rVV10 predicts that TeSe3O8 (Ama2) has an enthalpy of formation of -0.84 eV/atom.
PET-OMAD-S (machine-learned potential) gives SrGaSn3 (I4mm) (remark: doubtful: this method may have relaxed the cell to another structure than the given one) an enthalpy of formation of -0.32 eV/atom.
DFT-PBEsol gives WO2 (P21/c) an enthalpy of formation of -1.72 eV/atom. In the lab, it shows a formation enthalpy of -590 kJ/mol (monoclinic).
rVV10 predicts that HfZrTiSe4S2 (Cm) has an enthalpy of formation of -1.35 eV/atom.
DFT-r2SCAN gives ZrSn2Ga (I4/mmm) an enthalpy of formation of -0.20 eV/atom.
PET-OMAD-S+D3(BJ) (machine-learned potential) predicts that Na3AsSe4 (I-43m) has an enthalpy of formation of -0.68 eV/atom.
DFT-r2SCAN predicts that InAlO3 (R32) has an enthalpy of formation of -2.48 eV/atom.
DFT (LDA) gives TaAsO5 (P4/n) (remark: doubtful: it includes the strain energy of another functional's geometry) an enthalpy of formation of -2.34 eV/atom.
mBEEF predicts that ZrSi3CGe3 (Pmm2) has an enthalpy of formation of 0.06 eV/atom.
DFT (LDA) predicts that BaSr3Zn2 (P4mm) has an enthalpy of formation of -0.12 eV/atom.
DFT-r2SCAN gives Ga5In3As8 (P3m1) an enthalpy of formation of -0.39 eV/atom.
DFT-r2SCAN predicts that Mg2SeTe (R-3m) has an enthalpy of formation of -1.19 eV/atom.